Computed values

ThCr2Ge2 (I4/mmm, #139), pressure: 2.5 GPa
functional: PBEsol
computed bandgap energy: 0.0 eV

Cs3RbK2P2 (P3m1, #156)
functional: r2SCAN
computed bandgap energy: 0.4 eV